We ran r2SCAN on r2SCAN+rVV10 geometries on a surface Cu atom (bonded to 8 Cu, and to Sn of the adsorbate; level with the adsorbate-free surface's top heavy atom; one of 2 alike) beside reacted Sn(NMe2)4 (split into C6H18N3Sn (on Cu) and C2H6N (on Cu)) on bare Cu(100) (coverage 0.99 per nm²) (remark: other products may be lower) and found that its ground-state q_Bader(Cu) is -0.06 e, its Cu Bader charge (core-hole state, incl. hole charge) is 0.42 e and its difference between the highest and lowest initial-state Cu 2p3/2 shifts of like atoms is 0.10 eV.